Computed values

Ni5Si [Pmmn], (001) surface, 9.8 Å film by r2SCAN => work function 4.47 eV
CsGdS2 [P63/mmc], Bi substituting for S, 1 in 16 by r2SCAN => maximum spin magnetic moment on a single atom 7.028 μB